r²SCAN+rVV10 gives an I atom (bonded to In of the surface; accepting 2 H bonds from O) of reacted SiH2I2 (split into SiH2 (on O), I (on Zn) and I (on In)) on amorphous InGaZnO4 with a surface OH density of 6.9 nm⁻² (θ = 0.86 nm⁻²) (remark: one small patch, and a learned potential made the glass; the surface is metastable, as it has a lower form; other products may be lower) a d(I–In_surf) of 2.74 Å, a shortest H···acceptor distance among hydrogen bonds accepted from O of 2.87 Å and a vertical offset Δz from the highest non-H atom of the pre-adsorption surface of 0.9 Å. harmonic transition-state theory on optB88-vdW//rev-vdW-DF2 gives CHCHCCHCH* → CHCHC* + C2H2* on Si-terminated PtSi(011) (lattice parameters b < a < c) (remark: the same calculation in rev-vdW-DF2 missed its lab check on barriers) a log10 of the forward rate constant in s⁻¹ at 200 °C of -14.4, a log10 of the forward rate constant in s⁻¹ at 300 °C of -9.5 and a log10 of the forward rate constant in s⁻¹ at 400 °C of -6.0. RPBE ΔSCF on r²SCAN+rVV10 geometries predicts that a C atom (in C11H13Hf; bonded to H, 2 C and Hf, and to Ru of the surface; one of 2 alike) of reacted HfCp2Me2 (split into C11H13Hf (on Ru) and CH3 (on Ru)) on bare Ru(0001) (coverage 0.99 per nm²) (remark: not checked against measurements; other products may be lower) has a core-level C 1s binding-energy shift (relative to C bonded to H, 2 C and Hf in gaseous HfCp2Me2, after adding the adsorbate-free surface's work function) of -0.55 eV. ωB97M-V/SMD//B3LYP-D4 gives the cleavage of the Si–N bond by aqueous OH⁻ in the Si(OH)3-NHCH3 cluster model of SiCN (plus 3 explicit H2O, etchant conc. 1 M, proceeding associatively) (remark: this method missed its lab check; ωB97M-V's Si-N barriers are far below those from measured etch rates) an activation free energy at 25 °C (largest rise from the reactants or any earlier minimum) of 47.2 kJ/mol, a log10 of the per-bond transition state theory rate in s⁻¹ at 25 °C in 1 M etchant of 4.5 and a log10 of the bimolecular Eyring rate constant per bond (L mol⁻¹ s⁻¹, 25 °C, dilute limit) of 5.3. optB88-vdW//rev-vdW-DF2 predicts that the reaction W((CH3)3CN)2(N(CH3)2)2* → W((CH3)3CN)2(CH3NCH2)(N(CH3)2)* + H* on W(110) (remark: this method puts whole depositions too far uphill) has a ΔE of reaction with adsorbates at infinite separation of -0.92 eV. r²SCAN with HSE06 band edges + a polaron self-interaction correction gives the point defect Er_Zr in ZrO2 (zirconia) in No. 29 (under the most favourable growth conditions for the dopant, Δμ_Er = -8.12 eV and Δμ_Zr = -8.99 eV relative to the elemental phases) (remark: the guest's 4f shell is frozen; not checked against measurements) a formation energy at the VBM for charge state 0 of 1.80 eV. r²SCAN+rVV10 gives one CH4 molecule in SiOCN (amorphous, 11 at% H, model formula Si40O40N18C10H14) (at the minimum-energy site of one simulation cell, centre 2.76 Å from the closest atom of the guest-free glass, closest contact H···H = 2.38 Å) (remark: not checked against measurements; the glass is a bond-switching model) an incorporation energy relative to the isolated gas species (negative if bound) of -0.34 eV and a ΔZPE of dissolution of 0.05 eV. HSE06 hybrid DFT predicts that the (Mg_Si–H_i) defect complex in quartz (silica) in No. 154 (total magnetic moment 1 μB for q = 0 and 0 μB for q = -1) (remark: one vibration describes it poorly; such values missed their lab check) has an electron–phonon coupling strength (Huang–Rhys factor) in charge state 0, from the geometry of charge state -1 of 32, a ħω_eff, charge state q = 0, along the 0/-1 configuration coordinate of 24 meV, an electron–phonon coupling strength (Huang–Rhys factor) in charge state -1, from the geometry of charge state 0 of 54, a ħω_eff, charge state q = -1, along the 0/-1 configuration coordinate of 24 meV, an emission bandwidth at 0 K for electron capture by a center of charge 0 of 0.62 eV and a luminescence band width at 0 K for capture of a hole by the defect with charge -1 of 0.50 eV. ωB97X-D3(BJ) predicts that the transition state of the gas-phase insertion Pt(CH3)2(cod) + SiCl2 → Pt(SiCl2CH3)(CH3)(cod) (singlet path; cod: 1,5-cyclooctadiene) has an imaginary frequency ν‡ (absolute value) of 128 cm-1 and a Hirshfeld charge of the first reactant fragment of 0.11 e. harmonic transition-state theory on optB88-vdW//rev-vdW-DF2 gives the reaction Ti(CH3CH(CH3)O)2(NH2)* → Ti(CH3CH(CH3)OH)(CH3CH(CH3)O)(NH)* on N/Ti-terminated TiN(100) (remark: the same calculation in rev-vdW-DF2 missed its lab check on barriers) a log10 of the forward rate constant in s⁻¹ at 200 °C of -4.8, a log10 of the forward rate constant in s⁻¹ at 300 °C of -1.7, a log10 of the forward rate constant in s⁻¹ at 400 °C of 0.5 and a log10 k_r (s⁻¹) for the reverse reaction at 300 °C of 12.4. PBEsol + defect scattering theory predicts that Re on Ni's site in NiAl in Pm-3m (remark: not checked against measurements) has a residual resistivity per atomic percent in the dilute limit of 9.72 μΩ cm per at.%. ωB97M-V//ωB97X-D3(BJ) gives the gas-phase dissociation SnMeCl2⁻ → SnCl2⁻ + CH3 (remark: not checked against measurements) a fragmentation energy at 0 K of 2.51 eV. ωB97M-V//r²SCAN+rVV10 gives the reaction Hf(THF)* + THF(g) → Hf(THF)2* at a top Hf atom (originally bonded to 4 O and 3 Cl) on Cl-covered monoclinic HfO2(-111), 9.2 Cl atoms/nm² (lateral cell area of 1.31 nm²) (remark: not checked against measurements; a state may be metastable; crowded by its periodic images; includes the strain of a crowded layer; may include a rearrangement of the surface) a ligand-uptake reaction energy of -0.88 eV. HISS gives a Si dangling bond (backed by two Si and one O) with B in place of the Si near the interface of HfO2 on Si(001) (0.6 Å inside the Si from interface 2, where its bottom (001) surface meets HfO2) (remark: one site in one model; not checked against measurements) a passivation reaction energy (negative if exothermic) exchanging atoms with α-rhombohedral B and Si (Fermi level at mid-gap of Si) of -0.38 eV. r2SCAN meta-GGA predicts that Gd,F-codoped polar orthorhombic ZrO2 (Pca2₁) with Gd on 3.12% of cation sites and F on 1.56% of anion sites (zero pressure, one Zr31GdO63F SQS) has a mean strain-clamped static permittivity, electronic plus ionic of 25.7, an ε_aa(0) at fixed strain, a being the long axis of 21.7, an ε_b at fixed strain (static) of 27.7 and a static relative permittivity ε_r along the polar c-axis at constant strain of 27.7. scalar-relativistic PBE0 gives an isolated system of one neutral neon atom and one neutral bismuth atom (lowest state found, referenced to the free atoms) (remark: not checked against measurements) an interaction energy at a separation of 0.25 Å of 7993.0 eV, an interaction energy at a separation of 0.3 Å of 5151.2 eV, an interaction energy at a separation of 0.35 Å of 3487.1 eV, an interaction energy at a separation of 0.4 Å of 2451.5 eV, an interaction energy at a separation of 0.45 Å of 1764.9 eV and an interaction energy at a separation of 0.5 Å of 1290.9 eV.